Simulation summary

Q: What does r2SCAN on HSE06 geometries give for a Cl_Si center in elemental silicon (charge +2, spin 1/2, about C2v symmetry, nucleus: Si with 4 Si at 2.35 to 2.37 Å, 3.54 Å from the atom with the most spin, mean of 2 alike) (remark: the isotropic part lacks core polarization)?
A: The ²⁹Si isotropic hyperfine coupling constant is -15.5 MHz and the ²⁹Si anisotropic hyperfine parameter b (with A∥ = a + 2b) is -1.06 MHz.

Q: What does DD-PBE0 on HSE06 geometries give for the Ge_Si–C_Si center in quartz (silicon(IV) oxide) (P3221) (charge -1, spin 1/2, about C1 symmetry, nucleus: Si with 4 O at 1.58 to 1.63 Å, 3.25 Å from the atom with the most spin) (remark: this charge is never the stable one; the isotropic part lacks core polarization)?
A: The ²⁹Si isotropic hyperfine coupling constant is -25.5 MHz and the ²⁹Si anisotropic hyperfine parameter b (with A∥ = a + 2b) is -1.39 MHz.

Q: What does DFT-HSE06 give for a Mn_Si center in β-trisilicon tetranitride (P63/m) (charge -2, spin 5/2, about Cs symmetry, nucleus: Si with 4 N at 1.64 to 1.75 Å, 2.94 Å from the atom with the most spin, mean of 3 alike) (remark: the isotropic part lacks core polarization)?
A: The ²⁹Si isotropic hyperfine coupling constant is -3.46 MHz and the ²⁹Si anisotropic hyperfine parameter b (with A∥ = a + 2b) is -0.52 MHz.

Task: estimate the r2SCAN on HSE06 geometries result for the V_Si–Ti_Si center in 4H-carborundum (4H polytype, charge -3, spin 1/2, on the hexagonal site of Si and the quasi-cubic site of Si, about C1 symmetry, nucleus: Si with 4 C at 1.83 to 1.90 Å, 1.83 Å from the atom with the most spin) (remark: the isotropic part lacks core polarization).
Answer: ²⁹Si isotropic hyperfine coupling constant 30.2 MHz and ²⁹Si anisotropic hyperfine parameter b (with A∥ = a + 2b) 0.63 MHz